DFT results

AsCdGaSe (space group R3m); HISS+SOC; CBM effective mass: 0.08 mₑ
Ge3SiTi4Zr4 (space group I4mm); DFT (LDA); DOS within ~0.4 eV of E_F: 0.842 states/eV per atom
IrRu2W (space group Cmcm); TM; calculated VBM–CBM gap: 0.00 eV
NSi (space group Pnnm); RS-DDH; calculated smallest valence-to-conduction band gap at the same k-point: 3.775 eV
Ge2InSbSe5 (space group P3m1); r2SCAN+rVV10; crystal density: 5.713 g/cm³; mean NN distance: 2.688 Å; lattice parameter a: 3.929 Å; c-axis length: 16.88 Å; mean In-site bond distance (CN = 6): 2.776 Å
CMo2NRu2 (space group Pm); DFT-PBEsol; longitudinal sound speed in the polycrystalline material: 7.048 km/s; polycrystalline transverse sound velocity: 3.685 km/s; elastic-constant Debye temperature T_D: 546.8 K
AlPdTi (space group P-62m); DFT-HSE06; calculated VBM–CBM gap: 0.00 eV
Cu3HfMnZn (space group R3m); DFT-r2SCAN (remark: not the ground state); formation energy per atom: -0.05 eV atom⁻¹